Computed values

| crystal | system | functional | remark | thermodynamic threshold (T = 0 K) [eV] |
|---|---|---|---|---|
| FeBr(CO)⁺ + CO + 2e⁻ channel in electron ionization of gas-phase FeBr(CO)₂ | - | B2GP-PLYP-D3(BJ)//ωB97X-D3(BJ) | not checked against measurements; a ground state's spin is unsure; spin-contaminated | 8.86 |
| F⁻ + PCl₂⁺ ion-pair channel of gas-phase PFCl₂ under electron impact | - | PBE0-D3(BJ)//ωB97X-D3(BJ) | not checked against measurements | 10.30 |
| gas-phase electron-impact dissociative ionization AlHF + e⁻ → F⁺ + AlH + 2e⁻ | - | B2GP-PLYP-D3(BJ)//ωB97X-D3(BJ) | not checked against measurements | 22.68 |
| ZrF₂ + F⁻ channel of DEA to gaseous ZrF₃ | - | ωB97M-V//ωB97X-D3(BJ) | not checked against measurements; a ground state's spin is unsure | 3.60 |
| gas-phase dissociative ionization e⁻ + n-C3F7I → CF3CF2CFI + F⁺ + 2 e⁻ | parent molecule: heptafluoro-1-iodopropane | PBE0-D3(BJ)//ωB97X-D3(BJ) | - | 22.07 |
| gas-phase dissociative electron attachment e⁻ + BMe(OH2) → B(OH2) + CH3⁻ | - | PBE0-D3(BJ)//ωB97X-D3(BJ) | not checked against measurements | 3.86 |
| gas-phase electron-impact dissociative ionization IrCl₄ + e⁻ → Cl⁺ + IrCl₃ + 2e⁻ | - | B2GP-PLYP-D3(BJ)//ωB97X-D3(BJ) | not checked against measurements | 15.14 |
| dissociative electron attachment to gas-phase Ir(OH)₃ producing Ir(OH)₂⁻ and OH | - | ωB97M-V//ωB97X-D3(BJ) | not checked against measurements | 1.27 |
| the gas-phase dissociative ionization e⁻ + RhMe(CO) → RhMe⁺ + CO + 2 e⁻ | - | r2SCAN-D4//ωB97X-D3(BJ) | not checked against measurements | 10.45 |
| Cl⁻ + Co(CO)₃⁺ ion-pair channel of gas-phase CoCl(CO)₃ under electron impact | - | PBE0-D3(BJ)//ωB97X-D3(BJ) | not checked against measurements; a ground state's spin is unsure | 7.16 |
| dissociative electron attachment to gas-phase Ta(OH)₄ forming OH⁻ and Ta(OH)₃ | - | B2GP-PLYP-D3(BJ)//ωB97X-D3(BJ) | not checked against measurements | 2.67 |
| gas-phase electron-impact dissociative ionization GaH₂I + e⁻ → H⁺ + GaHI + 2e⁻ | - | ωB97M-V//ωB97X-D3(BJ) | not checked against measurements | 16.69 |
| RuBr⁻ + Br dissociation channel of electron attachment to an isolated RuBr₂ molecule | - | B2GP-PLYP-D3(BJ)//ωB97X-D3(BJ) | not checked against measurements | 1.89 |
| gas-phase electron-impact dissociative ionization e + ReOCl → ReO⁺ + Cl + 2e | - | CCSD(T)//ωB97X-D3(BJ) | not checked against measurements; some of this molecule's thresholds have a large triples correction; a ground state's spin is unsure | 13.13 |
| the gas-phase ion-pair formation e⁻ + HfS → Hf⁺ + S⁻ + e⁻ | - | PBE0-D3(BJ)//ωB97X-D3(BJ) | not checked against measurements; includes a large, rough spin-orbit shift; an atom's spin-orbit lowering may be too small | 10.44 |
| gas-phase dissociative electron attachment e⁻ + Sb(SiMe3)3 → Sb(SiMe3)2 + SiMe3⁻ | - | B2GP-PLYP-D3(BJ)//ωB97X-D3(BJ) | not checked against measurements | 2.02 |